Computed values

r²SCAN+D3(BJ)-ATM predicts that a neutral Ti vacancy (site 1 of 4) in Ti7CN6 (C2/m) (42-atom cell, chemical potentials of the pure elements) has a defect formation energy of 4.49 eV.
hybrid DFT (HSE06) gives the (010) facet of Sc2CuGa2 (C2/m) (t_film = 6.2 Å) a DOS near EF (about ±0.2 eV) of 0.782 states/eV per atom.
optB88-vdW gives Ca2Pt4AgGa3 (P-4m2) a DOS near EF (about ±0.4 eV) of 0.364 states/eV per atom.
BLYP predicts that a Pt atom occupying an Ir lattice site in IrRhCoAl3 (P4mm) (1-in-4 replacement) has a DOS near EF (about ±0.4 eV) of 0.361 states/eV per atom, a spin polarisation in the vicinity of the Fermi level of 10.45 %, a total spin moment ms of the cell of 1.56 μ_B and a maximum site-projected spin moment of 0.465 μ_B.
rVV10 gives Zr3SiS8 (P-3m1) an elastic stiffness c33 of 40.36 GPa, an elastic stiffness c44 of 7.68 GPa, a highest Γ-point phonon frequency of the simulation cell of 351.9 cm^-1, a ΔH_mix relative to SiS2 (P-3m1) and ZrS2 (P-3m1) of 87.94 meV/atom and a polycrystalline Poisson's ratio ν (Hill average) of 0.273.
DFT-PBEsol predicts that TlCuBiCl6 (C2) has a V/N of 29.5 Å³/atom.
HISS gives the (010) facet of MnFe2Ni3 (Amm2) (t_film = 3.4 Å) a theoretical E_gap of 0.00 eV.
r²SCAN+rVV10 gives a neutral Sc vacancy in Ca3Sc2HfAs6 (C2/m) (36-atom cell, chemical potentials of the pure elements) (remark: doubtful: it includes the strain energy of another functional's geometry) a defect formation energy of 5.12 eV.
DFT (r2SCAN) predicts that Ba4PoI4 (C2/m) has an a of 16.17 Å, a b lattice parameter of 4.998 Å, a lattice constant c of 12.24 Å, a theoretical density of 4.903 g/cm3, an average nearest-neighbor distance ⟨dNN⟩ of 3.481 Å and an angle between the a and c axes of the conventional cell of 119.9 deg.
hybrid DFT (HSE06) predicts that the (10-10) facet of WRh5 (P-62m) (t_film = 16.3 Å) has a DOS near EF (about ±0.2 eV) of 0.792 states/eV per atom.
SevenNet-l3i5+D3(BJ) (machine-learned potential) predicts that a neutral As vacancy in RbPbAs (P63mc) (24-atom cell, from the pure elements) (remark: doubtful: the cell, or its vacuum, may be too small for this result) has a defect formation energy of 1.59 eV.
r²SCAN+SOC predicts that the (11-20) surface of Ti2CAs (R-3m) (7.9 Å film) has a DOS near EF (about ±0.2 eV) of 0.361 states/eV per atom.